{"formula": "ordered MoTe1.25Se0.75", "sg": "R3m", "xc": "HSE06", "calculated energy gap [eV]": 1.2}
{"formula": "ordered AgIn0.5Al0.5Te2", "sg": "I-4", "xc": "r2SCAN+rVV10", "calculated energy gap [eV]": 1.1}
{"formula": "InAlN2", "sg": "Pna21", "xc": "HSE06", "calculated energy gap [eV]": 2.8, "experiment": "Al0.5In0.5N (alloy, wurtzite, P63mc): optical gap = 2.56 eV (film, sputtered on sapphire, degenerate n-type 10^20-10^21 cm-3, Burstein-Moss shifted)"}
{"formula": "BaAu2SiTe4", "sg": "I222", "xc": "r2SCANh", "calculated energy gap [eV]": 1.1}
{"formula": "Mg2CdO3", "sg": "P-3m1", "xc": "r²SCAN", "calculated energy gap [eV]": 2.7}
{"formula": "Ca2RuPdH6", "sg": "Fm-3m", "xc": "r²SCAN", "calculated energy gap [eV]": 0.0}
{"formula": "VRu3C", "sg": "Pm-3m", "xc": "HSE06", "calculated energy gap [eV]": 0.0}
{"formula": "Pt2TiO6", "sg": "P-31m", "xc": "HSE06", "calculated energy gap [eV]": 2.2}
{"formula": "Pd3B2", "sg": "R-3c", "xc": "r²SCAN", "calculated energy gap [eV]": 0.0}
{"formula": "Dy3NiGe2", "sg": "Pnma", "xc": "r²SCAN", "remark": "4f levels left out", "calculated energy gap [eV]": 0.0}
{"formula": "Mg2Sn(CN2)N2", "sg": "P-3m1", "xc": "DD-r2SCANH with spin-orbit coupling", "calculated energy gap [eV]": 4.7}
{"formula": "Y2AlMoO6", "sg": "P21/c", "xc": "r2SCAN+U", "calculated energy gap [eV]": 3.4}
{"formula": "InAsSe3", "sg": "P3m1", "xc": "r2SCAN+rVV10", "calculated energy gap [eV]": 0.7}
{"formula": "ScTaO4", "sg": "P-42_1m", "xc": "an optimally tuned hybrid with spin-orbit coupling", "calculated energy gap [eV]": 5.3}
{"formula": "ordered Hg0.5Cd0.5SnP2", "sg": "I-4", "xc": "HSE06", "calculated energy gap [eV]": 0.8}
{"formula": "Rb2HgGe", "sg": "Cmcm", "xc": "r2SCAN+rVV10", "calculated energy gap [eV]": 0.3}